At the HSE06 hybrid DFT level, BaAlGeH in P3m1 shows a calculated band gap of 1.21 eV.
At the HSE06 hybrid DFT level, As26 Ga27 P1 in F-43m shows a calculated band gap of 1.41 eV.